DFT results

Formula, Space group, Case, Theory, Result
CGe3Si, Cm, "phosphorus on the carbon site (next to 3 Ge and 1 Si), 1 out of 6", r2SCAN meta-GGA, lattice constant a 12.10 Å; lattice constant b 3.774 Å; lattice constant c 9.054 Å; mean distance from the doped site to its 4 nearest neighbours 2.393 Å; change in volume per atom 3.583 %
Ni3PtS4, Fmmm, -, PET-OMat-S (machine-learned potential), shear modulus (Hill average) 27.45 GPa; Young's modulus (Hill average) 75.85 GPa; highest zone-centre vibration of the computed cell 410.2 cm⁻¹; energy of mixing from PtS and NiS in the P42/mmc structure 10.46 meV/atom; Poisson's ratio (Hill average) 0.382; longitudinal speed of sound in a polycrystal 4.792 km/s
Sc2N, P63mc, -, optB88-vdW, density of states within about 0.2 eV of the Fermi level 0.811 states/eV per atom
AlBa2CaGaP4, Cm, -, HSE06 hybrid DFT, calculated band gap 1.01 eV